## GaAl2PAs2 (Imm2), on the lattice of InAl2PAs2
PBE results
min. optical phonon freq. at Γ (imag. as negative): 99.21 cm-1

## magnesium beryllium phosphide MgBe₂P₂ (P-3m1), -0.8% uniaxial strain parallel to [11-20]
LDA results
min. optical phonon freq. at Γ (imag. as negative): 162.4 cm-1
average high-frequency dielectric constant: 9.696
polarization-averaged long-wavelength refractive index: 3.114

## hcp ruthenium metal (P6₃/mmc), biaxial ε_∥ = +0.5%, (0001) plane
GFN1-xTB (tight binding) results
min. optical phonon freq. at Γ (imag. as negative): 157.0 cm-1

## Ge₇C (P-43m)
PBEsol results
min. optical phonon freq. at Γ (imag. as negative): 80.02 cm-1

## In5AlAs6 (Immm)
PET-OMat-S (machine-learned potential) results
min. optical phonon freq. at Γ (imag. as negative): -91.86 cm-1

## ordered In₀.₅Al₀.₅Sb (P-4m2), biaxial ε_∥ = -1.5%, (001) plane
MACE-MPA-0 (machine-learned potential) results
min. optical phonon freq. at Γ (imag. as negative): 52.67 cm-1

## strontium aluminum titanium oxide SrAl₂TiO₆ (P4/mmm)
rigid-ion Morse (force field) results
min. optical phonon freq. at Γ (imag. as negative): -244.5 cm-1

## magnesium niobate (P4₂/mnm)
PBEsol results
min. optical phonon freq. at Γ (imag. as negative): -90.26 cm-1
average high-frequency dielectric constant: 5.958
polarization-averaged long-wavelength refractive index: 2.441
extraordinary minus ordinary refractive index: 0.104

## beta-sodium thiophosphate
PBEsol results
min. optical phonon freq. at Γ (imag. as negative): 75.74 cm-1
average high-frequency dielectric constant: 4.375
polarization-averaged long-wavelength refractive index: 2.092
extraordinary minus ordinary refractive index: 0.000

## Ti₂Ag intermetallic (I4/mmm), +3% uniaxial strain parallel to [110]
r²SCAN results
min. optical phonon freq. at Γ (imag. as negative): 126.5 cm-1

## CoCu (R-3m)
SevenNet-0 (machine-learned potential) results
min. optical phonon freq. at Γ (imag. as negative): 109.4 cm-1

## gray antimony (Sb), biaxial ε_∥ = +1.2%, (0001) plane
PET-OMat-S (machine-learned potential) results
min. optical phonon freq. at Γ (imag. as negative): 111.4 cm-1

## In₃PAsSb (P3m1)
PBEsol results
min. optical phonon freq. at Γ (imag. as negative): 28.24 cm-1

## Ta₂CS (R-3m), biaxial ε_∥ = -2.4%, (10-10) plane
PET-OMAD-S (machine-learned potential) results
min. optical phonon freq. at Γ (imag. as negative): 145.0 cm-1

## TiNbMo₂ intermetallic (C2/m), +4.5% shear deformation between [001] and [010]
PBE results
min. optical phonon freq. at Γ (imag. as negative): 157.2 cm-1

## Na₂HCl (R-3m)
PBE results
min. optical phonon freq. at Γ (imag. as negative): 122.0 cm-1
average high-frequency dielectric constant: 2.763
polarization-averaged long-wavelength refractive index: 1.662

## Na₂PbGeS₄ (C2/m)
PET-OMat-S (machine-learned potential) results
min. optical phonon freq. at Γ (imag. as negative): -78.28 cm-1

## rhenium (P6₃/mmc), +3% uniaxial strain parallel to [0001]
EAM (force field) results
min. optical phonon freq. at Γ (imag. as negative): 84.40 cm-1

## Sb2Se2Te (R-3m), +3% biaxial strain in the (0001) plane
PBE+D3(BJ) results
min. optical phonon freq. at Γ (imag. as negative): 55.22 cm-1

## Ti3CN2 (P-3m1), +0.5% biaxial strain in the (0001) plane
PBE results
min. optical phonon freq. at Γ (imag. as negative): 164.0 cm-1

## Li₂CdGeSe₄ (I-42m)
r²SCAN results
min. optical phonon freq. at Γ (imag. as negative): 56.50 cm-1

## Cu2InScO4 (P-3m1)
PBE results
min. optical phonon freq. at Γ (imag. as negative): 43.74 cm-1

## ordered AlTe₀.₂₅Se₀.₂₅S₀.₅ (R3m)
SevenNet-0+D3(BJ) (machine-learned potential) results
min. optical phonon freq. at Γ (imag. as negative): 23.69 cm-1

## PbSi₅C₅Sn (P3m1)
SevenNet-l3i5 (machine-learned potential) results
min. optical phonon freq. at Γ (imag. as negative): 32.79 cm-1

## gallium tin oxide Ga₄SnO₈ (C2/m)
GFN1-xTB (tight binding) results
min. optical phonon freq. at Γ (imag. as negative): 75.96 cm-1

## Hf₃SSe₅ (P3m1), pressurized to 1 GPa
PET-OMAD-S+D3(BJ) (machine-learned potential) results
min. optical phonon freq. at Γ (imag. as negative): 29.62 cm-1

## InBP₂ (P3m1)
PET-OMAD-S (machine-learned potential) results
min. optical phonon freq. at Γ (imag. as negative): 94.91 cm-1

## germanium(IV) sulfide (Ibam), at the lattice parameters of SiS₂
rVV10 results
min. optical phonon freq. at Γ (imag. as negative): 80.95 cm-1

## tantalum molybdenum silicide TaMo₂Si₆ (C222)
PET-OMat-S (machine-learned potential) results
min. optical phonon freq. at Γ (imag. as negative): 150.8 cm-1

## lanthanum yttrium scandium oxide La₂YScO₆ (P3m1)
SevenNet-l3i5 (machine-learned potential) results
min. optical phonon freq. at Γ (imag. as negative): 50.74 cm-1

## WSSe (P-6m2), -0.8% biaxial strain in the (0001) plane
PET-MAD-S 1.6+D3(BJ) (machine-learned potential) results
min. optical phonon freq. at Γ (imag. as negative): 12.82 cm-1

## scandium thallium selenide ScTlSe₂ (R-3m)
PBEsol results
min. optical phonon freq. at Γ (imag. as negative): 48.84 cm-1